Calculated properties

PtSn₄S₁₀ in #164, V_S[0] (site 4 of 5), 45 atoms per supercell, pure elements as reference; r²SCAN+D3(BJ); formation energy 2.00 eV
V₂MnBaLi₂O₈ in #147, v_O[0] (5-fold site), 42 atoms per supercell, pure elements as reference; r²SCAN (remark: doubtful: the run may have ended in a false, metastable or unconverged electronic or spin state); formation energy 5.50 eV
K2Li2HfSe4 in C2/m, neutral Se vacancy (3-fold site), 27-atom cell, from the pure elements; PET-MAD-S 1.6 (machine-learned potential); formation energy 4.63 eV
Ni₂CuMg₅O₈ in #123, Mg_Ni[0] (site 2 of 2), 32 atoms per supercell, pure elements as reference; PBEsol (remark: doubtful); formation energy -4.60 eV
Zn₂Hg₃Se₂Te₃ in #8, Hg_Zn[0] (next to 2 Se and 2 Te), 30 atoms per supercell, pure elements as reference; r²SCAN; formation energy 0.84 eV
Zn₄Mg₆Sr in #187, Mgᵢ[0], 33 atoms per supercell, pure elements as reference; LAK (remark: doubtful: it includes the strain energy of another functional's geometry); formation energy 2.08 eV
Al₂Pt₉Mg in #123, V_Pt[0] (site 1 of 4), 48 atoms per supercell, pure elements as reference; PET-OMat-S (machine-learned potential); formation energy 1.65 eV
ZrHf₃N₄ in #160, V_Zr[0], 32 atoms per supercell, pure elements as reference; PET-OMAD-S (machine-learned potential); formation energy 3.61 eV
In7AlP6As2 in R3m, neutral Al-on-In antisite (site 7 of 7), 48-atom cell, from the pure elements; PBEsol+D3 (remark: doubtful: it includes the strain energy of another functional's geometry); formation energy -0.61 eV
Sc₃Te₄ in #55, Teᵢ[0], Sc-rich case, periodic cell with 28 atoms; PBEsol; formation energy 4.32 eV
Pb5S2Se2Te in Cm, neutral Se vacancy (site 2 of 2), 30-atom cell, from the pure elements; PET-MAD-S 1.6 (machine-learned potential); formation energy 2.74 eV
Mo₂W₂S₅Te₃ in #6, V_Te[0] (site 2 of 3), 24 atoms per supercell, pure elements as reference; rVV10; formation energy 2.33 eV
Sr2HfSnO6 in P21/c, neutral Sr vacancy, 40-atom cell, from the pure elements; PBEsol; formation energy 9.29 eV
Mo₃NbTa₂ in #123, V_Ta[0], 24 atoms per supercell, pure elements as reference; PBEsol; formation energy 4.93 eV
CrNi9Cu2 in P4/mmm, neutral Cu-on-Ni antisite (site 1 of 4), 48-atom cell, from the pure elements; MACE-MPA-0 (machine-learned potential); formation energy 0.39 eV
NbHf₃C₂Si₂ in #156, Hf_Nb[0], 32 atoms per supercell, pure elements as reference; HSE06 (remark: doubtful: it includes the strain energy of another functional's geometry); formation energy -0.46 eV
BiInRbH in #160, Bi_In[0], 32 atoms per supercell, pure elements as reference; r²SCAN+D3(BJ) (remark: doubtful); formation energy 1.38 eV
Al₃InSc₂N₆ in #164, Sc_Al[0] (site 2 of 2), 48 atoms per supercell, pure elements as reference; PBEsol; formation energy -1.12 eV
Ta2Nb2MoSe10 in R3m, neutral Ta vacancy (site 2 of 2), 45-atom cell, from the pure elements; rVV10; formation energy 3.67 eV
BaLaCuS2Se in Cmcm, neutral S interstitial, 36-atom cell, from the pure elements; LDA (remark: doubtful: it includes the strain energy of another functional's geometry); formation energy -0.06 eV
VCu₂AgSe₄ in #111, Ag_Cu[0], 32 atoms per supercell, pure elements as reference; PBEsol; formation energy 0.60 eV
K2NiBr5 in I4mm, neutral K interstitial, 32-atom cell, from the pure elements; PBEsol (remark: doubtful: a reported test of magnetic order or of stability may not show what is said of it); formation energy -2.46 eV
FeNi2InC in P4/mmm, neutral C vacancy, 30-atom cell, from the pure elements; PET-OMat-S (machine-learned potential) (remark: not the ground state); formation energy 0.16 eV
InAu₂AgSb₂ in #115, V_In[0], 24 atoms per supercell, pure elements as reference; SevenNet-l3i5 (machine-learned potential); formation energy 0.30 eV